Simulation summary

| crystal | symmetry | system | theory | remark | result |
|---|---|---|---|---|---|
| HgIn4Se3(1 1 0) slab | Pmn2_1, #31 | 12.0 Å slab | PBEsol | - | calculated minimum direct energy gap 0.306 eV |
| Rh3S8 | R-3, #148 | Se substituting for S (Se_S) (4-fold site), 1 out of 24 | MS-B86bl | - | density of states N(E) averaged over approximately EF ± 0.4 eV 0.327 states/eV per atom |
| Sn2Al2Ba3 | Immm, #71 | - | PET-OMAD-S (machine-learned potential) | - | ΔHf -0.52 eV per atom |
| Pt2Co7TaTi2 | P2/m, #10 | Rh substituting for Co (Rh_Co) (next to 8 Co, 2 Ta and 2 Ti), 1 out of 14 | PBEsol | doubtful: it relaxed to a cell whose proportions differ from the given one's by over 8% | energy of substitution -0.43 eV |